First-principles data

DD-r2SCAN run on monoclinic HfO2 (space group P2_1/c), interstitial Ta atom, M_tot = 1 μ_B at q = -2, M_tot = 0 μ_B at q = -3 (remark: one charge is never the lowest (negative U); such values missed their lab check) finished: relaxation energy (charge -2, from the geometry of charge -3) = 0.71 eV, Huang Rhys factor (charge -2, from the geometry of charge -3) = 30, effective phonon energy (charge -2, along the -2/-3 configuration coordinate) = 16 meV, relaxation energy (charge -3, from the geometry of charge -2) = 0.96 eV, Huang Rhys factor (charge -3, from the geometry of charge -2) = 44, effective phonon energy (charge -3, along the -2/-3 configuration coordinate) = 17 meV